{"formula": "Zn on the Co site at the CSL interface between Si-terminated CoSi2(111) and Ta-terminated TaN(0001) in the WC structure", "case": "one solute per 0.86 nm² of interface, lattice-matched at 7:12 surface cells with a 10.9° twist, mismatch strain of -2.2% and -2.2% taken up by TaN", "xc": "r2SCAN", "remark": "not checked against measurements; an idealized interface, with no sites tried inside the TaN", "E_seg at the most stable segregation site, relative to a substitutional site in bulk CoSi2 (negative if bound) [eV]": -0.33}